DFT results

Crystal, System, Method, Remark, Result
O vacancy with added NH near the interface of amorphous Al2O3 on amorphous InGaZnO4, 2.0 Å into the amorphous Al2O3 from interface 1, HISS, one site in one model; a lower structure may be missing; includes a wider rearrangement of the stack; not checked against measurements, "BE relative to a free NH radical (positive = bound), charge state +2 initial and final 2.77 eV; binding energy relative to an isolated NH radical (positive if bound) with the Fermi level at the valence band maximum of amorphous InGaZnO4 4.57 eV; NH binding energy referenced to the isolated radical (Fermi level at the center of the amorphous InGaZnO4 bandgap, positive if favorable) 2.79 eV"
near-interfacial (V_O + NH) defect in a-SiO2/a-InGaZnO4 heterostructure model 2, 1.3 Å into the amorphous InGaZnO4 from interface 2, hybrid DFT (HSE06), one site in one model; not checked against measurements, "BE relative to a free NH radical (positive = bound), charge state 0 initial and final 4.14 eV"